Simulation summary

Task: estimate the r2SCAN meta-GGA result for SrPd2Si2(103) (No. 139) (Pd-terminated, with Si beneath).
Answer: outer atoms move out from slab middle (Pd) -0.32 Å

Q: What does r2SCAN with HSE06 band edges give for Ce_Cd in Cd2Si2AsP3 (No. 5)?
A: The unpaired electrons (charge +1) is 1 and the unpaired electrons (charge 0) is 2.

Task: estimate the r2SCAN meta-GGA result for TbCo2In(100) (No. 51) (terminated by a half layer of Co, with TbCoIn beneath).
Answer: surface energy 1.5 J/m2

Task: estimate the r2SCAN meta-GGA result for BaFe2P2(001) (No. 139) (terminated by a half layer of Ba, with P beneath).
Answer: outer atoms move out from slab middle (Ba) -0.37 Å

Q: What does r2SCAN meta-GGA give for Mn3Pd7(001) (No. 12) (Pd-terminated, with Pd and Pd beneath)?
A: The work function is 4.6 eV.

Task: estimate the r2SCAN with HSE06 band edges result for Mg_i in MgB2C2 (No. 64) (growth conditions giving the lowest defect formation energy) (remark: further charges may be stable).
Answer: formation energy with Fermi level at valence band top (charge +2) -1.72 eV and formation energy with Fermi level at valence band top (charge +1) -0.16 eV

Q: What does HSE06 hybrid DFT give for chalcopyrite In0.5Ga0.5P(001) (terminated by a half layer of InGa, with 2 P beneath, from the bulk band edges)?
A: The electron affinity is 2.8 eV.

Task: estimate the r2SCAN meta-GGA result for a self-trapped electron in AgCd2GaS4 (Pmn21) (remark: no self-trapped carrier was found).
Answer: trapping energy 0.00 eV

Q: What does r2SCAN meta-GGA give for trigonal ErH3(10-10) (H-terminated, with ErH2 beneath)?
A: The surface energy is 1.2 J/m2.

Q: What does r2SCAN with HSE06 band edges give for O vacancy in Zn2WO4 (C2/c) (site 8f at 0.15 0.29 0.68, in the growth that favours it most)?
A: The formation energy with Fermi level at valence band top (charge +2) is 1.01 eV, the formation energy with Fermi level at valence band top (charge +1) is 1.45 eV, the formation energy with Fermi level at valence band top (charge 0) is 2.19 eV, the formation energy with Fermi level at valence band top (charge -1) is 3.27 eV and the formation energy with Fermi level at valence band top (charge -2) is 4.64 eV.

Task: estimate the r2SCAN+rVV10 result for Cu2CdGeTe2Se2(111) (No. 42) (terminated by a half layer of Se, with Cu beneath).
Answer: work function 5.5 eV

Task: estimate the r2SCAN meta-GGA result for La4Pd3Ga(011) (No. 25) (La-terminated, with Pd, Pd, La and La beneath).
Answer: work function 2.9 eV

Q: What does r2SCAN meta-GGA give for Ba6ZrO8(100) (No. 225) (O-terminated, with Ba4O2 beneath, from the bulk band edges)?
A: The electron affinity is 0.4 eV.

Task: estimate the r2SCAN with HSE06 band edges result for Li_Ca in CNAS (Ca3Al3NbSi2O14).
Answer: transition level above valence band (0/-1) 1.83 eV and transition level below conduction band (0/-1) 3.76 eV

Task: estimate the r2SCAN meta-GGA result for the (103) surface of YbPd2Si2 (I4/mmm) (ending in Pd over Si).
Answer: work function 4.1 eV

Task: estimate the r2SCAN meta-GGA result for SrCaPd2Sn4(010) (No. 38) (SrCaPd2Sn4-terminated, with SrCaPd2Sn4 beneath).
Answer: surface energy 0.8 J/m2

Task: estimate the r2SCAN meta-GGA result for Sr6Rh5O15 (No. 155).
Answer: nearest neighbours (Rh–O) 1.99 Å and nearest neighbours (Sr–O) 2.46 Å

Task: estimate the HSE06 hybrid DFT result for TaVO4(110) (No. 12) (O-terminated, with O and V beneath, from the bulk band edges).
Answer: electron affinity 3.1 eV

Task: estimate the r2SCAN with HSE06 band edges result for interstitial Mo in Y6MoO12 (R-3) (remark: further charges may be stable).
Answer: unpaired electrons (charge +6) 0.00, unpaired electrons (charge +5) 1, unpaired electrons (charge +4) 0.00, unpaired electrons (charge +3) 1 and unpaired electrons (charge +2) 0.00

Q: What does r2SCAN+rVV10 give for SrSn2P2 (No. 164)?
A: The formation energy is -0.6 eV/atom.

Q: What does PBE0 give for the La_Zr-Nb_Zr complex in baddeleyite (ZrO2)?
A: The binding energy (positive if they attract) (La_Zr(0) + Nb_Zr(+1) → La_Zr–Nb_Zr(+1)) is 0.23 eV, the binding energy (positive if they attract) (La_Zr(-1) + Nb_Zr(+1) → La_Zr–Nb_Zr(0)) is 0.32 eV, the binding energy (positive if they attract) (La_Zr(-1) + Nb_Zr(0) → La_Zr–Nb_Zr(-1)) is 0.12 eV and the binding energy (positive if they attract) (La_Zr(-1) + Nb_Zr(-1) → La_Zr–Nb_Zr(-2)) is -0.07 eV.

Q: What does r2SCAN meta-GGA give for the C_O-Mg_Ga complex in beta-Ga2O3?
A: The binding energy (positive if they attract) (C_O(+3) + Mg_Ga(-1) → C_O–Mg_Ga(+2)) is 1.12 eV, the binding energy (positive if they attract) (C_O(+1) + Mg_Ga(-1) → C_O–Mg_Ga(0)) is 0.37 eV, the binding energy (positive if they attract) (C_O(0) + Mg_Ga(-1) → C_O–Mg_Ga(-1)) is -1.02 eV and the binding energy (positive if they attract) (C_O(-1) + Mg_Ga(-1) → C_O–Mg_Ga(-2)) is -1.23 eV.

Task: estimate the r2SCAN meta-GGA result for the C_N-F_N complex in GaN.
Answer: metastable transition level above valence band (0/-1) 2.21 eV

Task: estimate the r2SCAN meta-GGA result for the (001) surface of CaSi2B2O8 (P-1) (ending in O over 2 O).
Answer: surface energy 1.2 J/m2